DFT results

formula; symmetry; case; functional; remark; result
MoN2W; Imm2; ε_[010] = -0.5%, uniaxial; GGA-PBEsol; -; "first-shell N bond distance (max.) 2.175 Å; ⟨ε_⊥⟩ 0.142 %"
ZrTiNbN3; Imm2; -; GGA-PBE; -; first-shell N bond distance (max.) 2.283 Å
AlN5Sc3Y; Cm; (010)-plane biaxial strain: -1%; GGA-PBEsol; doubtful; first-shell N bond distance (max.) 2.330 Å
Hf2N4TiZr; P2/m; (001)-plane biaxial strain: +2%; GGA-PBE; -; "first-shell N bond distance (max.) 2.294 Å; strain perpendicular to the (001) plane -1.522 %"
beta-NaFeO2-type GeN2Zn; -; -; GGA-PBE; -; first-shell N bond distance (max.) 2.065 Å
Ti2Mo2CN; Imm2; -; GGA-PBEsol; -; first-shell N bond distance (max.) 2.102 Å
Al4CN3Ti8; P2/m; (001)-plane biaxial strain: +2%; GGA-PBE; -; "first-shell N bond distance (max.) 2.108 Å; strain perpendicular to the (001) plane -1.204 %"
AlGa5N2P4; Cm; ε_[010] = -1%, uniaxial; GGA-PBEsol; -; "first-shell N bond distance (max.) 2.073 Å; ⟨ε_⊥⟩ 0.221 %"
wurtzite-derived N2SiZn; -; -; r²SCAN; -; first-shell N bond distance (max.) 1.751 Å
ZnGa6SiN8; Pm; at 3 GPa; GGA-PBEsol; -; "first-shell N bond distance (max.) 2.086 Å; ΔV/V_0 -1.500 %"
Hf2Mo3N8Ti3; Pm; ε_[001] = +1.5%, uniaxial; GGA-PBE; -; "first-shell N bond distance (max.) 2.642 Å; ⟨ε_⊥⟩ -0.307 %"
GeN8Si5; Pm; ε_[010] = +3%, uniaxial; GGA-PBE; -; "first-shell N bond distance (max.) 1.849 Å; ⟨ε_⊥⟩ -0.552 %"